{"formula": "gallium(III) arsenide", "sg": "F-43m", "case": "Ga-site Mn at the Ga core of the 90° Lomer dislocation, Burgers vector 1/2⟨110⟩, line along ⟨110⟩, glide plane (001), core structure: 5/7 ring, one defect per 16.0 Å of line", "xc": "HSE06 on r2SCAN geometries", "remark": "the same calculation in r2SCAN missed its lab check in Si; may be much too strong, as the cell's other dislocations add to the shear; includes the potential of a charged line, which depends on the cell; the crystal between the cell's cores is strongly sheared", "segregation energy to the dislocation with EF at VBM + 0.28 eV, sign chosen so that positive means attraction [eV]": 0.41, "segregation energy to the dislocation with EF at VBM + 0.69 eV, sign chosen so that positive means attraction [eV]": 0.32}
{"formula": "indium(III) phosphide", "sg": "F-43m", "case": "P-site Bi in the core of the 30° P-core Shockley partial, Burgers vector 1/6⟨112⟩, line along ⟨110⟩, glide plane (111), core structure: glide set, with its core atoms paired along the line, one defect per 16.7 Å of line", "xc": "dielectric-dependent r2SCAN hybrid on r2SCAN geometries", "remark": "the same calculation in r2SCAN missed its lab check in Si", "binding energy to the dislocation in charge state 0 (positive = attractive) [eV]": 0.36}
{"formula": "GaN", "sg": "P63mc", "case": "Na on Ga's site at the threading edge (a-type) dislocation, Burgers vector 1/3⟨11-20⟩, line along [0001], glide plane (1-100), core structure: 5/7 ring, one defect per 10.4 Å of line", "xc": "HSE06 on r2SCAN geometries", "remark": "the same calculation in r2SCAN missed its lab check in Si", "segregation energy to the dislocation with EF at VBM + 1.6 eV, sign chosen so that positive means attraction [eV]": 2.72, "segregation energy to the dislocation with EF at VBM + 2.8 eV, sign chosen so that positive means attraction [eV]": 1.82}
{"formula": "aluminum arsenide", "sg": "F-43m", "case": "H_i at the 90° Al-core Shockley partial, Burgers vector 1/6⟨112⟩, line along ⟨110⟩, glide plane (111), core structure: glide set, with the double-period reconstruction, one defect per 16.1 Å of line", "xc": "HSE06 on r2SCAN geometries", "remark": "the same calculation in r2SCAN missed its lab check in Si; includes the potential of a charged line, which depends on the cell", "defect–dislocation binding energy at midgap EF, q = +1 at the core and q = -1 in the bulk, positive for attraction [eV]": 2.23, "binding energy to the dislocation in charge state +1 (positive = attractive) [eV]": 2.23}
{"formula": "silicon", "sg": "Fd-3m", "case": "interstitial V at the perfect screw dislocation, Burgers vector 1/2⟨110⟩, line along ⟨110⟩, core structure: glide set, reconstructed with a double period, one defect per 15.4 Å of line", "xc": "dielectric-dependent r2SCAN hybrid on r2SCAN geometries", "remark": "the same calculation in r2SCAN missed its lab check; the clean core has a lower form, which was corrected for", "binding energy to the dislocation in charge state +1 (positive = attractive) [eV]": 0.44}
{"formula": "silicon carbide", "sg": "F-43m", "case": "He_i at the 90° Si-core Shockley partial, Burgers vector 1/6⟨112⟩, line along ⟨110⟩, glide plane (111), core structure: glide set, with the double-period reconstruction, one defect per 12.3 Å of line", "xc": "r2SCAN", "remark": "this method missed its lab check in Si", "segregation energy to the dislocation with EF at VBM + 0.52 eV, sign chosen so that positive means attraction [eV]": 1.15, "segregation energy to the dislocation with EF at VBM + 1.72 eV, sign chosen so that positive means attraction [eV]": 1.15}
{"formula": "cadmium telluride", "sg": "F-43m", "case": "interstitial Na at the perfect screw dislocation, Burgers vector 1/2⟨110⟩, line along ⟨110⟩, core structure: shuffle set, in the middle of a six-membered ring, one defect per 18.5 Å of line", "xc": "r2SCAN", "remark": "this method missed its lab check in Si; the core shifts or is rebuilt, so it depends on the defects' spacing", "binding energy to the dislocation in charge state +1 (positive = attractive) [eV]": 0.18}
{"formula": "germanium", "sg": "Fd-3m", "case": "Cu replacing Ge at a full screw dislocation, Burgers vector 1/2⟨110⟩, line along ⟨110⟩, core structure: glide set, reconstructed with a double period, one defect per 16.1 Å of line", "xc": "r2SCAN", "remark": "this method missed its lab check in Si; the clean dislocation would itself be charged", "binding energy to the dislocation, positive if they attract, Fermi level 48% of the way up the gap, charge -1 at the core and -2 in the bulk [eV]": 1.08}